transition-state theory on r2SCAN+rVV10 (no better than guessing on published processes) predicts that the initial uptake of bis(ethylbenzene)molybdenum with no inhibitor on bare Mo(110) versus bare a-HfO$_2$ (precursor partial pressure 10 Pa) (remark: this method missed its lab check on sticking probabilities; first steps on ideal surfaces, not a film's selectivity; one patch of a glass that a learned potential made; the limits are for a further step that takes 1 s or no time; this approach missed its lab check on selectivity; uptake on Mo(110) may be too high; uptake on bare HfO2 is rough) has a lower limit of log10 of the uptake rate on Mo(110) over that on bare HfO2 (150 °C) of 0.0 and a upper limit of log10 of the uptake rate on Mo(110) over that on bare HfO2 (150 °C) of 8.8.